Crystal  Space group  Method  Result
ScMg₂Au intermetallic  F4̄3m, no. 216  r2SCAN  Sc 3d PDOS per atom integrated over occupied states 2.3; normalized first moment of the occupied Sc 3d projected density of states about E_F -1.46 eV; Au 5d PDOS per atom integrated over occupied states 9.6; normalized first moment of the occupied Au 5d projected density of states about E_F -4.94 eV
Np₂Be₄AlSi₃ (neptunium beryllium aluminum silicide)  P4̄m2, no. 115  r2SCAN  Si 3p PDOS per atom integrated over occupied states 2.6; normalized first moment of the occupied Si 3p projected density of states about E_F -3.83 eV
CsFeMo₂O₈ (cesium iron molybdenum oxide)  P3̄m1, no. 164  r2SCAN+U  Cs 5p PDOS per atom integrated over occupied states 6.0; occupied Cs 5p band centre relative to the VBM -5.47 eV; Fe 3d PDOS per atom integrated over occupied states 5.5; occupied Fe 3d band centre relative to the VBM -5.41 eV; Mo 4d PDOS per atom integrated over occupied states 3.4; occupied Mo 4d band centre relative to the VBM -3.41 eV
RbTlCuI₃ (rubidium thallium copper iodide)  Cmcm, no. 63  r2SCAN+rVV10  Rb 4p PDOS per atom integrated over occupied states 6.0; occupied Rb 4p band centre relative to the VBM -10.91 eV; Tl 6s PDOS per atom integrated over occupied states 2.0; occupied Tl 6s band centre relative to the VBM -4.44 eV; Tl 6p PDOS per atom integrated over occupied states 1.0; Cu 3d PDOS per atom integrated over occupied states 9.9